{"compound": "Ta2YLaO8", "space_group": "No. 5", "system": "neutral Y-on-Ta antisite (YTa) (site 2 of 2), 24 atoms per supercell", "method": "LAK", "total spin moment per cell [μB]": 2, "max. atomic spin moment ms [μB]": 0.482}
{"compound": "BiSbSTe2", "space_group": "P1", "system": "neutral Bi vacancy (next to 3 S and 3 Te), 30-atom cell", "method": "PBE+D3(BJ)", "total spin moment per cell [μB]": 0.993, "max. atomic spin moment ms [μB]": 0.182}
{"compound": "InSc5N6", "space_group": "No. 10", "system": "C substitutional on N (CN) (site 3 of 4), on 1 of 12 sublattice sites", "method": "DFT (PBE)", "remark": "doubtful", "total spin moment per cell [μB]": 0.112, "max. atomic spin moment ms [μB]": 0.019}
{"compound": "Ba4Zr3SnO12", "space_group": "P4/mmm", "system": "neutral Zr vacancy (site 1 of 2), 40-atom cell", "method": "r2SCAN+rVV10", "total spin moment per cell [μB]": 4, "max. atomic spin moment ms [μB]": 0.510}
{"compound": "SnAl6ZnN8", "space_group": "No. 6", "system": "neutral missing N atom (VN) (site 4 of 6), 32 atoms per supercell", "method": "TPSS", "total spin moment per cell [μB]": 1, "max. atomic spin moment ms [μB]": 0.097}
{"compound": "KRbCl2", "space_group": "No. 123", "system": "Sr substitutional on Rb (SrRb), 25% Sr doping", "method": "DFT-LDA", "remark": "doubtful", "total spin moment per cell [μB]": 0.116, "max. atomic spin moment ms [μB]": 0.010}
{"compound": "gallium(III) phosphide (GaP)", "space_group": "No. 156", "system": "Hg substitutional on Ga (HgGa), on 1 of 18 sublattice sites", "method": "DFT (PBEsol)", "remark": "doubtful", "total spin moment per cell [μB]": 0.102, "max. atomic spin moment ms [μB]": 0.007}
{"compound": "ZnHgTe2", "space_group": "No. 156", "system": "neutral Te-on-Zn antisite (TeZn) (site 3 of 3), 36 atoms per supercell", "method": "PBE+D3(BJ)", "total spin moment per cell [μB]": 0.000, "max. atomic spin moment ms [μB]": 0.000}
{"compound": "graphite (carbon)", "space_group": "No. 194", "system": "neutral lattice vacancy (VC) (site 2 of 2), 36 atoms per supercell", "method": "DFT-LDA", "remark": "doubtful: the moment doesn't fit the electron count, so bands are partly filled on this k-mesh", "total spin moment per cell [μB]": 1.333, "max. atomic spin moment ms [μB]": 0.136}
{"compound": "ZnCd7Se8", "space_group": "No. 156", "system": "Ag substitutional on Cd (AgCd) (site 5 of 7), on 1 of 21 sublattice sites", "method": "DFT (PBEsol)", "remark": "doubtful", "total spin moment per cell [μB]": 0.398, "max. atomic spin moment ms [μB]": 0.056}
{"compound": "potassium iron trifluoride (KFeF3)", "space_group": "No. 140", "system": "neutral missing K atom (VK), 30 atoms per supercell", "method": "HSE06 hybrid DFT", "total spin moment per cell [μB]": 25, "max. atomic spin moment ms [μB]": 3.618}
{"compound": "antimony triselenide (Sb2Se3)", "system": "I substitutional on Se (ISe) (site 1 of 3) in a sheet, 16.7% I doping", "method": "WC", "total spin moment per cell [μB]": 0.979, "max. atomic spin moment ms [μB]": 0.559}